Ag2HgGeS3Te (Cm), Bi substituting for Te, 1 in 4 by DFT-HSE06 -> calculated widest band gap in the vicinity of the Fermi level 0.517 eV, calculated HOMO-LUMO energy gap ΔE<sub>HL</sub> 0.517 eV, net spin magnetic moment per cell 1 μB, maximum spin magnetic moment on a single atom 0.294 μB
YInAl<sub>6</sub>N<sub>8</sub> (Pm, #6), Pb<sub>Al</sub> defect (site 2 of 6), 1/12 substitution by DFT (LDA) -> calculated widest band gap in the vicinity of the Fermi level 0.958 eV, calculated HOMO-LUMO energy gap ΔE<sub>HL</sub> 0.000 eV
MgLa<sub>2</sub>Co<sub>2</sub> (P4/mbm, #127), Rh<sub>Co</sub> defect, 1/12 substitution by PET-OMat-S (machine-learned potential) (remark: doubtful: it relaxed to a cell whose proportions differ from the given one's by over 8%) -> substitution energy -1.3 eV
TaNi<sub>2</sub>Al<sub>5</sub> (I4/mmm, #139), (100)-oriented surface, 3.9 Å thick layer by SG4 -> electronic density of states near the Fermi level (within about 0.2 eV) 0.525 states/eV per atom
Ba<sub>2</sub>Rh<sub>3</sub>PdSb<sub>4</sub> (P-4m2, #115), Sb<sub>Rh</sub> (q = 0) defect (5-fold site), pure-element reservoirs, 30-atom supercell by DFT-PBEsol -> energy of formation 1.0 eV
Ti4NbGa3 (I4/mcm) by SevenNet-0 (machine-learned potential) -> V/N 17 Å3/atom
MnSbTe (P3m1), sheet, 2 layers by HISS -> calculated energy gap 0.0 eV
Ba<sub>2</sub>PoMnO<sub>6</sub> (Fm-3m, #225) by PBEsol+SOC (remark: not the ground state) -> maximum spin magnetic moment on a single atom 2.760 μB, maximum absolute m<sub>orb</sub> over all atomic sites 0.032 μB
Pb<sub>3</sub>SnSe<sub>2</sub>Te<sub>2</sub> (R3m, #160), Sn<sub>Se</sub> (q = 0) defect (next to 6 Pb), 32-site supercell by DFT-HSE06 -> calculated widest band gap in the vicinity of the Fermi level 0.246 eV, calculated HOMO-LUMO energy gap ΔE<sub>HL</sub> 0.000 eV
Ca2PtAl3 (R-3m), neutral Ca-on-Al antisite, 24-atom cell by DFT-r2SCAN -> electronic density of states near the Fermi level (within about 0.4 eV) 0.435 states/eV per atom
A15 trimolybdenum silicide, Sn<sub>Si</sub> defect, 1/8 substitution by DFT-r2SCAN -> electronic density of states near the Fermi level (within about 0.4 eV) 0.472 states/eV per atom
magnesium metasilicate post-perovskite (Cmcm, #63) by DD-PBE0 -> calculated widest band gap in the vicinity of the Fermi level 8.567 eV, calculated HOMO-LUMO energy gap ΔE<sub>HL</sub> 8.567 eV; vs experimental value: MgSiO3 (enstatite, Pbca): band gap 8.8 eV (300 K, normal-incidence specular reflectance)